r2SCAN gives Sr5ZnGa2 (I4/mcm) an elastic modulus c11 of 32.7 GPa, an elastic modulus c12 of 22.7 GPa, an elastic modulus c13 of 15.9 GPa, an elastic modulus c33 of 38.6 GPa, an elastic modulus c44 of 14.8 GPa and an elastic modulus c66 of 20.6 GPa.
r2SCAN+rVV10 gives Y₆Ge₂SiSe₃ (C2/m, #12) an elastic modulus c46 of -11.0 GPa.
r2SCAN+rVV10 predicts that In5SnSb3Te (P1) has an elastic modulus c44 of 18.0 GPa, an elastic modulus c55 of 26.7 GPa, an elastic modulus c66 of 26.5 GPa, an elastic modulus c14 of -0.1 GPa, an elastic modulus c15 of -0.1 GPa and an elastic modulus c16 of 0.1 GPa.
r2SCAN predicts that MgGa8Al2 (P-1) has an elastic modulus c45 of -0.7 GPa, an elastic modulus c46 of -0.3 GPa and an elastic modulus c56 of 0.6 GPa.